Simulation summary

ordered Zn₀.₅Cd₀.₅Se₂ (P2₁/c, monoclinic)
functional: SevenNet-l3i5 (machine-learned potential)
V/N: 23.5 Å^3/atom